Computed values

Calculations on Ba24Mo7PoO48 [P-1] with r²SCANh yield a calculated electronic band gap of 3.35 eV.

With hybrid DFT (HSE06), we obtain for La$_2$(O$_2$)$_3$ [R$\bar{3}$c] a calculated electronic band gap of 5.67 eV.

Calculations on Y$_8$O$_{10}$(O$_2$)F$_2$ [Cm] with hybrid DFT (HSE06) yield a calculated electronic band gap of 5.76 eV.

With G0W0 with spin-orbit coupling, we obtain for ZnGaGeAs$_3$ [C222$_1$] a calculated electronic band gap of 1.06 eV.